First-principles data

We ran r²SCAN+rVV10 on the reaction In-O + H2O → In-OH + H-O of one molecule with one In-O bond in glassy InGaZnO₄ (at one 2.27 Å bond picked as typical, with the attacked In bonded to 6 O, and the leaving O to 2 Ga, 1 Zn and 1 In at angles of 95°, 96° and 96° to the bond, in the product) (remark: a learned potential made the glass; other bonds change too; the attacked bond doesn't fully break) and found that its interatomic distance from the attacked In center to the leaving-group O is 2.46 Å, its In(attacked)–O(molecule) distance is 2.49 Å, its d(O_molecule–H_transferred) is 4.18 Å and its d(O_leaving–H_transferred) is 1.03 Å. We ran r²SCAN+rVV10 on the reaction RuCp2 → C10H9Ru* + H* (by C-H scission, on the surface's metal atoms; RuCp2 = bis(cyclopentadienyl)ruthenium) at a full inhibitor layer of acetic acid (bound by AcOH → C2H3O2* + ½ H2; 5.6 per nm²), less one molecule per cell, on bare TiN(100) (1.78 nm² cell) (remark: not checked against measurements; other bonds change too) and found that its adsorbed-product state energy with respect to the isolated reactants is 0.51 eV. We ran r²SCAN molecular dynamics on the recoil ejection of N from the surface of pristine AlN(101̄0) (kick 25° from the outward normal at a random open azimuth to the N atom, which has 3 N-Al bonds to the surface and is outermost, 0.93 nm² cell at 0 K, one trajectory after a recoil of 10.47 eV) and found that its maximum restoring force on the N atom is 5.89 eV/Å, its vertical distance risen by N at the point of strongest force is 1.06 Å, its trajectory angle to the surface normal upon detachment of the nitrogen is 27 degrees, its lateral translational energy of N upon detachment from the surface is 0.20 eV, its substrate kinetic energy as the nitrogen atom escapes from the surface is 0.60 eV and its maximum atomic displacement in the slab as the N atom clears the surface is 0.55 Å. We ran r²SCAN+rVV10 on a Ru atom (in C8H8O2Ru; bonded to 6 C, and to O of the surface) of the adsorbed product of the step Ru(chd)(CO)3 → Ru(chd)(CO)2* + CO (chd = 1,3-cyclohexadiene) on hydroxylated α-Al2O3(0001), with 15.3 bridging OH per nm² (coverage 0.73 per nm²) (remark: the product may have lower forms) and found that its distance from Ru to its nearest bonded C neighbour is 1.87 Å, its Ru-C bond length (max) is 2.25 Å, its Ru(adsorbate)-O(surface) bond distance is 2.38 Å and its Δz above the uppermost heavy atom of the adsorbate-free surface is 2.5 Å.